DFT results

SrLa2Ta2N6 (I4/mmm), (101) surface, ending in TaN over N, from the bulk band edges by HSE06 => EA 2.99 eV
TlCdBr3 (Pnma), (102) surface, ending in Tl over Br, from the bulk band edges by r2SCAN+rVV10 => EA 3.13 eV